Calculations on an As vacancy with added 2 H near the interface of Al2O3 on As-terminated GaAs(001) (0.7 Å into the GaAs from interface 1, the upper As-terminated (001) face of GaAs against Al2O3) with HISS (remark: one site in one model; shallow levels aren't counted) yield an equilibrium trap charge state with the Fermi level at Ev of GaAs of 1 e and a lowest-energy charge state with the Fermi level at the GaAs CBM of -1 e.